indium zinc oxide (amorphous, 1 In per 1 Zn), Zn atom (bonded to 4 O; 3.23 Å from the defect) at interstitial H (charge +1; as a hydroxyl; nearest metals In at 2.5 Å, In at 2.6 Å, In at 2.9 Å, In at 3.2 Å and Zn at 3.2 Å) | HSE06 on r2SCAN geometries (remark: such values missed their lab check; a learned potential made the glass; includes a lasting rearrangement of the glass) | quadrupole coupling C_Q of ⁶⁷Zn -15.2 MHz
gallium zinc oxide (amorphous, 1 Ga per 2 Zn), Zn atom (bonded to 4 O; 2.42 Å from the defect) at interstitial H (charge -1; as a hydroxyl; nearest metals Zn at 2.4 Å, Ga at 2.4 Å, Zn at 2.4 Å, Zn at 2.7 Å and Zn at 2.7 Å) | HSE06 on r2SCAN geometries (remark: such values missed their lab check; a learned potential made the glass; metals trap two of the electrons, and in HSE06 such forms are almost never as stable as charge +1) | quadrupole coupling C_Q of ⁶⁷Zn -12.7 MHz
amorphous InGaZnO4, Zn atom (bonded to 5 O; to 4 O without the defect; 3.70 Å from the defect) at interstitial H (charge -1; as H on metal; nearest metals In at 1.9 Å, Zn at 2.1 Å, Ga at 2.1 Å, Zn at 2.3 Å and In at 3.1 Å) | r²SCAN (remark: such values missed their lab check; a learned potential made the glass; usually not the lowest form at this charge) | quadrupole coupling C_Q of ⁶⁷Zn -23.1 MHz | field-gradient asymmetry η 0.55
amorphous indium gallium zinc oxide with an atomic ratio of In:Ga:Zn = 1:3:6, Zn atom (bonded to 3 O; to 4 O without the defect; 1.76 Å from the defect) at an O vacancy (charge 0; the missing O was bonded to 1 In, 2 Ga and 1 Zn; nearest metals Ga at 1.7 Å, Ga at 1.7 Å, Zn at 1.8 Å, In at 2.7 Å and Ga at 3.2 Å) | r²SCAN (remark: such values missed their lab check; a learned potential made the glass) | quadrupole coupling C_Q of ⁶⁷Zn 23.0 MHz | field-gradient asymmetry η 0.49
amorphous Ga-Zn oxide (Ga:Zn = 2:1), Zn atom (bonded to 4 O at 1.91 to 2.12 Å), defect-free, quenched sample 1 | r2SCAN with semicore states (remark: such values missed their lab check; a learned potential made the glass) | quadrupole coupling C_Q of ⁶⁷Zn 24.5 MHz
amorphous indium gallium zinc oxide with an atomic ratio of In:Ga:Zn = 5:1:6, Zn atom (bonded to 4 O; 3.68 Å from the defect) at an O vacancy holding one H (charge +1; as H on metal; the missing O was bonded to 2 In and 2 Zn; nearest metals Zn at 2.0 Å, In at 2.2 Å, Zn at 2.2 Å, In at 2.3 Å and Ga at 3.7 Å) | r²SCAN (remark: such values missed their lab check; a learned potential made the glass) | quadrupole coupling C_Q of ⁶⁷Zn -17.2 MHz | field-gradient asymmetry η 0.87
indium zinc oxide (amorphous, 5 In per 1 Zn), Zn atom (bonded to 4 O at 1.89 to 2.08 Å), sample 1, generated by quenching, no defect introduced | HSE06 on r2SCAN geometries (remark: such values missed their lab check; a learned potential made the glass) | quadrupole coupling C_Q of ⁶⁷Zn -17.8 MHz
amorphous In-Zn oxide (In:Zn = 2:1), Zn atom (bonded to 4 O; 2.60 Å from the defect) at interstitial H (charge -1; as a hydroxyl; nearest metals Zn at 2.6 Å, In at 2.7 Å, In at 2.8 Å, Zn at 2.9 Å and In at 3.1 Å) | r²SCAN (remark: such values missed their lab check; a learned potential made the glass; it may ionize in a larger cell; metals trap two of the electrons, and in HSE06 such forms are almost never as stable as charge +1) | quadrupole coupling C_Q of ⁶⁷Zn 31.0 MHz | field-gradient asymmetry η 0.87
amorphous In-Ga-Zn oxide (In:Ga:Zn = 1:2:1), Zn atom (bonded to 4 O; 2.46 Å from the defect) at interstitial H (charge +1; as a hydroxyl; nearest metals Zn at 2.5 Å, Zn at 2.5 Å, Zn at 2.5 Å, Ga at 3.2 Å and Ga at 3.2 Å) | LAK on r2SCAN geometries (remark: such values missed their lab check; a learned potential made the glass) | quadrupole coupling C_Q of ⁶⁷Zn -24.6 MHz
indium zinc oxide (amorphous, 1 In per 3 Zn), Zn atom (bonded to 4 O; 3.08 Å from the defect) at an O vacancy holding two H (charge 0; as two H on metals; the missing O was bonded to 2 In and 2 Zn; nearest metals Zn at 1.9 Å, Zn at 2.3 Å, In at 2.4 Å, In at 2.6 Å and Zn at 2.7 Å) | HSE06 on r2SCAN geometries (remark: such values missed their lab check; a learned potential made the glass; includes a lasting rearrangement of the glass) | quadrupole coupling C_Q of ⁶⁷Zn -27.2 MHz
amorphous indium gallium zinc oxide with an atomic ratio of In:Ga:Zn = 1:1:4, Zn atom (bonded to 4 O at 1.94 to 2.14 Å), sample 2, generated by quenching, no defect introduced | r2SCAN with semicore states (remark: such values missed their lab check; a learned potential made the glass) | quadrupole coupling C_Q of ⁶⁷Zn 35.4 MHz
amorphous indium gallium zinc oxide with an atomic ratio of In:Ga:Zn = 1:1:2, Zn atom (bonded to 4 O at 1.96 to 2.06 Å), sample 3, generated by quenching, no defect introduced | r²SCAN (remark: such values missed their lab check; a learned potential made the glass) | quadrupole coupling C_Q of ⁶⁷Zn 11.9 MHz | field-gradient asymmetry η 0.83
amorphous indium gallium zinc oxide with an atomic ratio of In:Ga:Zn = 3:1:2, Zn atom (bonded to 4 O; 3.19 Å from the defect) at interstitial H (charge -1; as a hydroxyl; nearest metals Zn at 2.3 Å, Ga at 2.4 Å, Zn at 2.7 Å, In at 2.8 Å and Ga at 2.8 Å) | HSE06 on r2SCAN geometries (remark: such values missed their lab check; a learned potential made the glass; it may ionize in a larger cell; metals trap two of the electrons, and in HSE06 such forms are almost never as stable as charge +1; includes a lasting rearrangement of the glass; the sign means little, as η is near 1) | quadrupole coupling C_Q of ⁶⁷Zn -21.3 MHz
amorphous indium gallium zinc oxide with an atomic ratio of In:Ga:Zn = 10:1:1, Zn atom (bonded to 5 O at 1.94 to 2.32 Å), sample 1, generated by quenching, no defect introduced | HSE06 on r2SCAN geometries (remark: such values missed their lab check; a learned potential made the glass) | quadrupole coupling C_Q of ⁶⁷Zn -18.0 MHz
amorphous indium gallium zinc oxide with an atomic ratio of In:Ga:Zn = 2:1:3, Zn atom (bonded to 4 O; 3.04 Å from the defect) at interstitial H (charge -1; as H on metal; nearest metals Zn at 1.7 Å, In at 2.0 Å, Zn at 3.0 Å, In at 3.0 Å and Zn at 3.5 Å) | r²SCAN (remark: such values missed their lab check; a learned potential made the glass; usually not the lowest form at this charge) | quadrupole coupling C_Q of ⁶⁷Zn -33.4 MHz | field-gradient asymmetry η 0.36
indium zinc oxide (amorphous, 1 In per 5 Zn), Zn atom (bonded to 4 O; to 5 O without the defect; 2.06 Å from the defect) at an O vacancy (charge 0; the missing O was bonded to 4 Zn; nearest metals Zn at 1.7 Å, Zn at 1.9 Å, Zn at 2.1 Å, Zn at 2.8 Å and Zn at 2.9 Å) | r²SCAN (remark: such values missed their lab check; a learned potential made the glass; it may ionize in a larger cell) | quadrupole coupling C_Q of ⁶⁷Zn -12.7 MHz | field-gradient asymmetry η 0.32
amorphous indium gallium zinc oxide with an atomic ratio of In:Ga:Zn = 1:3:2, Zn atom (bonded to 4 O at 1.89 to 2.07 Å), sample 2, generated by quenching, no defect introduced | r2SCAN with semicore states (remark: such values missed their lab check; a learned potential made the glass) | quadrupole coupling C_Q of ⁶⁷Zn 21.5 MHz
amorphous indium gallium zinc oxide with an atomic ratio of In:Ga:Zn = 2:1:2, Zn atom (bonded to 4 O at 1.91 to 1.99 Å), sample 1, generated by quenching, no defect introduced | r²SCAN (remark: such values missed their lab check; a learned potential made the glass) | quadrupole coupling C_Q of ⁶⁷Zn -10.0 MHz | field-gradient asymmetry η 0.44
gallium zinc oxide (amorphous, 1 Ga per 5 Zn), Zn atom (bonded to 3 O at 1.85 to 1.98 Å), sample 2, generated by quenching, no defect introduced | HSE06 on r2SCAN geometries (remark: such values missed their lab check; a learned potential made the glass) | quadrupole coupling C_Q of ⁶⁷Zn 50.3 MHz
amorphous In-Zn oxide (In:Zn = 1:2), Zn atom (bonded to 5 O; 2.60 Å from the defect) at interstitial H (charge -1; as a hydroxyl; nearest metals Zn at 2.3 Å, Zn at 2.6 Å, Zn at 2.6 Å, Zn at 2.6 Å and Zn at 2.7 Å) | LAK on r2SCAN geometries (remark: such values missed their lab check; a learned potential made the glass; it may ionize in a larger cell; metals trap two of the electrons, and in HSE06 such forms are almost never as stable as charge +1) | quadrupole coupling C_Q of ⁶⁷Zn -20.5 MHz